First-principles data

HSE gives a Si dangling bond (backed by three Si, a centre of the Pb family) near the interface of SiO2 on Si(001) under 1.5% biaxial compression (z = 0.9 Å into Si, with z = 0 at interface 1) (remark: one site in one model; one charge is only metastable; this method failed its lab check) an ε(+1/0) − E_VBM, Si of -0.09 eV, an energy from the +1/0 defect level up to the conduction band minimum of silicon of 1.03 eV, a (+1/0) charge transition level above the a-SiO₂ VBM of 3.46 eV and a thermodynamic transition level (+1/0), energy below the conduction band minimum of amorphous SiO₂ of 4.02 eV. HSE predicts that near-interface N vacancy in Si₃N₄/Si(111) (distance to interface 2 = 4.2 Å, in a-Si₃N₄, Si coordination number 3) (remark: one site in one model; one charge is only metastable; includes a wider rearrangement of the stack; not converged with the cell's size; this method missed its lab check) has an ε(0/-1) − E_VBM, Si of 1.66 eV, an energy from the 0/-1 defect level up to the conduction band minimum of silicon of -0.54 eV, a (0/-1) charge transition level above the a-Si₃N₄ VBM of 3.00 eV and a thermodynamic transition level (0/-1), energy below the conduction band minimum of amorphous Si₃N₄ of 1.44 eV. TASK predicts that interstitial H near the interface of HfO2 on Si(001) (0.3 Å into the Si from interface 1, the upper (001) face of Si against HfO2, bonded to 1 O at charge +1, bonded to 2 Hf at charge -1) (remark: one site in one model; one charge is only metastable; a lower state of another sort isn't counted; its depth differs with its charge; the same calculation in HSE06 missed its lab check) has an ε(+1/0) − E_VBM, Si of 2.82 eV and an ε(0/-1) − E_VBM, Si of -0.49 eV. HISS predicts that an O vacancy near the interface of Hf0.5Zr0.5O2/SiO2 on Si(001) (2.6 Å into the amorphous SiO2 from interface 3, the second interface of SiO2 with Hf0.5Zr0.5O2, at a site bonded to 1 Hf + 1 Si) (remark: one site in one model; the same calculation in HSE06 missed its lab check) has an ε(+2/+1) − E_VBM, Si of 0.48 eV and an ε(+1/0) − E_VBM, Si of 0.58 eV. TASK gives a Si vacancy defect near the (001) Si/Si₄O₅N₂ interface (5.0 Å on the Si side of interface 2, site bonded to 4 Si atoms) (remark: one site in one model; one charge is only metastable; the defect moves or rebonds away from this site; the carrier is trapped on other atoms nearby; the same calculation in HSE06 missed its lab check) an ε(-1/-2) − E_VBM, Si of 1.28 eV. HISS gives interstitial H near the interfaces of HfO₂ over SiO₂ on Si(110) (0.1 Å into the amorphous SiO2 from interface 3, the second interface of SiO2 with HfO2, bonded to 1 O at charge +1, bonded to 2 Hf at charge -1) (remark: one site in one model; one charge is only metastable; the same calculation in HSE06 missed its lab check) an ε(+1/0) − E_VBM, Si of 2.61 eV.